First-principles data

InSb (Cmcm), +1% biaxial strain in the (100) plane / DFT (r2SCAN) / calculated energy gap 0.00 eV [observed: unstrained InSb (cubic, F-43m): band gap 0.18 eV (300 K)]
rhombohedral H6ITl (R-3m) / DFT (r2SCAN) (remark: without LO-TO splitting) / highest optical phonon frequency at Γ 2089 cm^-1
monoclinic yttrium gallium lead germanide Y3Ga2PbGe (Cm) / DFT (LDA) (remark: doubtful: it includes the strain energy of another functional's geometry) / E_f -0.70 eV atom⁻¹
triclinic intermetallic NiPtCu12 (P-1) / GFN1-xTB (tight binding) / mean atomic volume 14.0 A^3/atom
Ga4NPAs2 (P-4m2) / BEEF-vdW / B0 75 GPa
monoclinic tantalum selenide Ta2Se3 (P21/m), +1.5% biaxial strain in the (100) plane, other dimensions held / DFT (r2SCAN) / average nearest-neighbor distance ⟨dNN⟩ 2.584 Å / shortest center-to-vertex distance in the Se coordination polyhedron 2.517 Å / distance from Se to its farthest first-shell neighbor 3.145 Å
rhombohedral hafnium zirconium sulfide Hf3ZrS8 (R-3m), +3.6% uniaxial strain along [1-100], other dimensions held / r2SCAN+D3(BJ) / calculated energy gap 1.28 eV
rhombohedral intermetallic Pt2Cu3Ag2 (R3m) / DFT (r2SCAN) / mean atomic volume 14.4 A^3/atom
tetragonal intermetallic Zr4PtCu (I422), -2% biaxial strain in the (100) plane / EAM (force field) / mean atomic volume 19.5 A^3/atom
NbGe7C8 (P3m1) / DFT (LDA) / E_f 0.40 eV atom⁻¹
wurtzite BP (P63mc), +6.75% shear strain between [1-100] and [11-20] / hybrid DFT (HSE06) / average electron effective mass 0.31 m0 [observed: unstrained BP (zincblende, F-43m): electron mass 0.67 m_e (300 K)]
Ga2TeSe (P63mc), +0.8% biaxial strain in the (0001) plane / r2SCAN+D3(BJ) / mean atomic volume 27.8 A^3/atom